First-principles data

wurtzite ZnO(10-10) hydroxylated to 3.0 terminal and 3.0 bridging OH plus 3.0 adsorbed H2O per nm², surface Zn atom (bonded to 3 O, and to 3 F of the adsorbate; 1.5 Å below the adsorbate-free surface's top heavy atom) beside reacted MoF6 (turned into F6MoO (with O from the slab, on Zn)), adsorption density 0.75 nm⁻²
functional: PBEsol ΔSCF on r2SCAN+rVV10 geometries
remark: its lab check passed, but had no case like this; its calibration, in a metal, may not carry over; other products may be lower
core-level Zn 2p3/2 binding energy (from the vacuum level of the adsorbate-free surface, calibrated to one measured line): 1025.73 eV